Q: What does r²SCAN give for NbFeGa in Imma?
A: The electrons per atom (filled shells, Nb 4d) is 4.3, the band centre from the Fermi level (filled shells, Nb 4d) is -1.83 eV, the electrons per atom (filled shells, Fe 3d) is 6.7, the band centre from the Fermi level (filled shells, Fe 3d) is -2.47 eV, the electrons per atom (filled shells, Ga 4s) is 1.0 and the band centre from the Fermi level (filled shells, Ga 4s) is -7.43 eV.

Q: What does r²SCAN give for orthorhombic CoFe2CrP2 in No. 26?
A: The volume is 11.3 Å³ per atom.